Q: What does DFT-LDA give for monoclinic HfPtSe₄ (#12) (ε_biax = -2.4% in the (100) plane, all other strains zero)?
A: The calculated band gap Eg is 0.00 eV.

Task: estimate the PBE+D3(BJ) result for cinnabar-type HgTe.
Answer: density 9.035 g cm⁻³, mean nearest-neighbor separation 2.756 angstrom, a 4.511 angstrom, unit cell dimension c 10.27 angstrom and average Te-site bond length (2 nearest neighbors) 2.756 angstrom
Experiment gives HgTe (sphalerite, F-43m) a density of 8.0855 g/cm³ (298 K, X-ray density).